DFT results

compound; space group; system; functional; remark; result
nitrided SiO2 on the (0001) and (000-1) faces of 4H-SiC; -; "Si atom (bonded to 4 O at 1.59 to 1.65 Å; 3.4 Å from the defect's centre; 2.3 Å into the amorphous SiO2 from the interface at the C face (000-1) of 4H-SiC) at interstitial O (charge +1; spin moment 1 μB; 0.8 Å into the 4H-SiC from the interface at the C face (000-1) of 4H-SiC) in a stack"; r2SCAN ΔSCF on HSE06 geometries; "atoms' shifts narrowly missed their lab check; one small model of the interface; the mean of any spin-split line; a lower structure may be missing; the frozen core made Si's shifts 12% too large in test molecules"; ΔBE (Si 2p, same atom, with defect minus without) 0.88 eV
model structure 2 for the SiO2-on-Si(001) system; -; "Si atom (bonded to 2 O at 1.64 Å and 2 Si at 2.43 to 2.44 Å; 0.8 Å into the Si from the interface) in a stack"; HSE06 ΔSCF; "atoms' shifts narrowly missed their lab check; one small model of the interface; the frozen core made Si's shifts 12% too large in test molecules"; Si 2p CLS vs. mean BE inside the Si 2.04 eV
silicon (Si); -; monovacancy adjacent to a substitutional Au dopant, charge -1, atom: Si with 3 Si at 2.36 to 2.43 Å and 1 Au at 2.65 Å, 2.1 Å from the defect; PBEsol ΔSCF on r2SCAN geometries; "such values missed their lab check; one k-point can split like atoms by about 0.3 eV; the frozen core may make Si's shifts 10 to 20% too large"; binding-energy shift of the Si 2p photoemission peak from its position in the defect-free material -0.19 eV
SiO2 on (110)-oriented Si0.75Ge0.25 strained to match the silicon lattice; -; "Si atom (bonded to 1 H at 1.47 Å, 2 O at 1.62 to 1.63 Å and 1 Si at 2.33 Å; 1.4 Å into the amorphous SiO2 from the interface) in a stack"; r2SCAN ΔSCF on HSE06 geometries; "atoms' shifts narrowly missed their lab check; one small model of the interface; the frozen core made Si's shifts 12% too large in test molecules; includes this model's interface dipole"; Si 2p core-level shift with respect to the mean binding energy in the Si0.75Ge0.25 interior 1.97 eV
SiO2 film on Si3N4; -; "Si atom (bonded to 1 H at 1.46 Å, 1 O at 1.63 Å and 2 N at 1.69 to 1.82 Å; 0.7 Å into the amorphous Si3N4 from the interface) in a stack"; PBEsol ΔSCF on HSE06 geometries; "atoms' shifts narrowly missed their lab check; one small model of the interface; the frozen core made Si's shifts 12% too large in test molecules"; "Si 2p BE shift (reference: mean peak position inside the amorphous Si3N4 film) 0.03 eV; initial-state ΔBE(Si 2p) vs. mean line in the a-Si3N4 interior -0.30 eV; core-hole screening contribution to the Si 2p shift with respect to the average line in the interior of the amorphous Si3N4 0.33 eV"
tetragonal hafnium orthosilicate (HfSiO4); I4_1/amd; La dopant on a Hf site, charge -1, atom: Si with 4 O at 1.61 to 1.63 Å, 3.1 Å from the defect; HSE06 ΔSCF on r2SCAN geometries; "such values missed their lab check; the frozen core may make Si's shifts 10 to 20% too large"; binding-energy shift of the Si 2p photoemission peak from its position in the defect-free material -0.49 eV
Si(001) channel with Al-doped HfO2/SiO2 as gate dielectric; -; "Si atom (bonded to 3 Si at 2.35 to 2.39 Å; 0.0 Å from the defect's centre; 0.3 Å into the Si from the Si/SiO2 interface at the channel's upper face) at a Si dangling bond (backed by three Si) (charge -1; 0.3 Å into the Si from the Si/SiO2 interface at the channel's upper face) in a stack"; PBEsol ΔSCF on HSE06 geometries; "atoms' shifts narrowly missed their lab check; one small model of the interface; the frozen core made Si's shifts 12% too large in test molecules"; "ΔBE (Si 2p, same atom, with defect minus without) -1.19 eV; initial-state term of ΔE_B(Si 2p) relative to the same atom in the defect-free model -0.92 eV; contribution of final-state screening to the silicon 2p XPS shift compared with the same atom without the defect -0.27 eV"
β-silicon nitride; -; vacancy on the Si sublattice adjacent to a vacancy on the N sublattice, charge -3, on the N site with 3 Si at 1.73 Å, atom: Si with 3 N at 1.77 to 1.80 Å, 1.5 Å from the defect; r2SCAN ΔSCF; "such values missed their lab check; the frozen core may make Si's shifts 10 to 20% too large"; "binding-energy shift of the Si 2p photoemission peak from its position in the defect-free material -1.46 eV; Si 2p initial-state CLS vs. defect-free bulk -0.95 eV; screening contribution to the Si 2p binding-energy shift with respect to the pristine crystal -0.51 eV"